crystal & symmetry & case & functional & result \\
\hline
orthorhombic VCdCu$_2$S$_2$Se$_2$ & Fmm2 & in the unit cell of Cu$_2$CdSnS$_2$Se$_2$ & HSE06 & maximum spin magnetic moment on a single atom 1.182 Bohr magnetons \\
monoclinic NbTa$_2$C$_2$N & Cm & - & r2SCAN & ΔH$_f$ -0.65 eV/atom \\
monoclinic HgCa$_2$O$_2$Cl$_2$ & C2/m & - & r²SCAN+D3(BJ) & relative permittivity ε$_r$ (electronic contribution, averaged over directions) 3.280; mean long-wavelength refractive index 1.811 \\
monoclinic WOBr$_3$ & C2/m & uniaxially strained by -2% along [100] & vdW-DF-cx & volume per atom 24.1 Å³ per atom \\